Calculated properties

| compound | space group | case | theory | remark | result |
|---|---|---|---|---|---|
| ferroelectric orthorhombic HfO₂ | - | carbon on the oxygen site next to carbon on the oxygen site, charge +1, spin 1/2, on the O site with 4 Hf at a mean 2.18 Å and the O site with 4 Hf at a mean 2.18 Å, about C1 symmetry, nucleus: O with 4 Hf at 2.12 to 2.26 Å, 2.82 Å from the atom with the most spin | r²SCAN on HSE06 geometries | the electron may be partly the host's own; in a test radical the isotropic part was over 25% off the all-electron value | ¹⁷O isotropic hyperfine coupling constant -7.61 MHz; uniaxial hyperfine constant b of the oxygen-17 nucleus (A∥ = a + 2b) -2.38 MHz |
| aqueous cleavage of the Si-C bond of Si(OH)2-CH2 in the ring Si(OH)2CH2(SiH2CH2) (a cluster model of SiC or SiCO) by HF | - | 3 further explicit waters, etchant at 1 mol/L, associative path | ωB97M-V/SMD//B3LYP-D4 | this method missed its lab check; the change with temperature is unreliable | maximum Gibbs energy rise from the reactants or any minimum to a later transition state at 80 °C 107.0 kJ/mol; log10(k_Eyring/s⁻¹) per bond at 80 °C with 1 mol/L etchant -3.0 |
| reaction AlH3(N(CH3)3)* → AlH2(N(CH3)3)* + H* on Al-terminated Al3Ti(110) precovered with 7.1 CH3 per nm² | - | 1.4 nm² cell | rev-vdW-DF2 | this method missed its lab check on clean surfaces' barriers; an adsorbed state may be short-lived; the layer has a lower arrangement that the search missed; the layer rearranges into a higher form than its reference, and a lower one may exist; the search may have missed a lower arrangement of the layer; the layer is metastable | activation energy (Ea) relative to the adsorbed reactant state 0.28 eV |
| bilayer of HfSSe (Se-Hf-S from the bottom) on HfSSe (S-Hf-Se from the bottom) in AbC CaB stacking | - | sites lettered from the bottom, anions in capitals | optB86b-vdW | not checked against measurements; sensitive to the choice of valence shells | ΔE_stack vs. AbC AbC 84.28 meV per unit cell; interlayer separation measured between the facing planes of atoms 3.646 Å |
| amorphous form of Ga₂O₃ | - | Ga atom (neighbours O at 1.84, 1.89, 1.91, 1.94 and 2.12 Å; nearest metal Ga at 2.84 Å; 1.95 Å from the defect) at an O vacancy (charge +2; the missing O was bonded to 3 Ga; nearest metals Ga at 1.9 Å, Ga at 1.9 Å, Ga at 2.0 Å, Ga at 3.1 Å and Ga at 3.2 Å) | r²SCAN | such values missed their lab check; a learned potential made the glass | ⁷¹Ga quadrupolar coupling constant C_Q -16.4 MHz; η (EFG) 0.80 |
| Al/Co-terminated (110) face of CoAl with one iridium atom substituted at a top-layer aluminum site | - | - | rev-vdW-DF2 | this method missed its lab check on pure metals | energy to replace one aluminum atom with iridium using the elemental solids as reservoirs 1.72 eV; impurity segregation energy, E(this site) − E(same site type 4.1 Å deep) -0.57 eV |
| transition state for the gas-phase protolysis reaction W(OH)₃Cl₃ + H₂O → W(OH)₄Cl₂ + HCl | - | singlet path | ωB97X-D3(BJ) | - | H-Cl distance (forming bond) 1.43 Å; BO_Mayer(H–Cl) of the forming bond 0.67 |
| gas-phase protolysis Rh(acac)(cod) + HN(CH3)2 → Rh(N(CH3)2)(cod) + Hacac | - | Hacac: acetylacetone (enol), acac: acetylacetonate, cod: 1,5-cyclooctadiene | ωB97X-D3(BJ) | - | internuclear separation of the reacting Rh–O bond in the first reactant 2.05 Å; Rh-O Mayer BO (reacting bond, reactant 1) 0.70; Hirshfeld charge q_Rh in reactant 1 0.34 e; r(H-N) for the reacting bond of reactant 2 1.01 Å; second-reactant Mayer bond order for the H–N bond that undergoes reaction 0.98 |
| Aurivillius-phase SrBi2Ta2O9 | Cmc21 | N on O's site, on the 8b site with 1 Ta neighbours at a mean 1.89 Å | r²SCAN | the spin is unsure | N_unpaired (q = +5) 0.0; N_unpaired (q = +3) 2; N_unpaired (q = -1) 0.0; local magnetic moment on the N atom in charge state +3, within its PAW sphere 0.73 Bohr magnetons |
| non-crystalline In-Zn oxide of metal composition In:Zn = 1:2 | - | O atom (neighbours Zn at 1.93 Å (which has 4 O), Zn at 1.93 Å (4 O), Zn at 1.94 Å (4 O), In at 2.22 Å (6 O)), defect-free, quenched sample 3, 1 eV broadening, energy scale calibrated to ZnO's measured peak | r²SCAN with a full core hole | not checked against measurements; a learned potential made the glass | O K-edge σ_abs at peak 1 of 5 0.85 Mb; σ_peak (O K-edge, 2nd of 5 peaks) 0.88 Mb; O K-edge XAS peak height (absolute cross section, 3rd of 5 peaks) 0.80 Mb; O K-edge absorption cross section at the 4th of 5 peaks 0.84 Mb; O K-edge absorption cross section at the 5th of 5 peaks 0.46 Mb |
| non-crystalline In–Ga–Zn oxide with [In]:[Ga]:[Zn] = 5:1:3 | - | O atom (bonded to 1 Ga and 3 Zn; 3.06 Å from the defect) at an O vacancy holding one H (charge -1; as H on metal; the missing O was bonded to 4 In; nearest metals In at 1.7 Å, In at 1.8 Å, In at 2.2 Å, In at 2.4 Å and Zn at 3.2 Å) | r²SCAN | not checked against measurements; a learned potential made the glass; it may ionize in a larger cell; metals trap two of the electrons, and in HSE06 such forms are almost never as stable as charge +1; without the cell's charged background, about 0.2 eV higher per unit of positive charge; with the core hole its sign may differ | O 1s XPS binding energy shift (initial-state approximation) referenced to the mean of all O sites in the defect-free film 0.74 eV; initial-state O 1s core-level binding energy shift relative to the same atom in the defect-free structure 0.17 eV |
| bare (111)-oriented copper surface | - | Al atom (bonded to C and 2 Cl, and to 3 Cu of the surface) of intact adsorbed AlMeCl2, coverage 1.14 per nm² | r²SCAN ΔSCF on r²SCAN+rVV10 geometries | its lab check passed, but had no case like this; its calibration, in a metal, may not carry over | binding energy of the Al 2p3/2 photoemission line (zero at the Fermi level, calibrated using one measured line) 73.31 eV |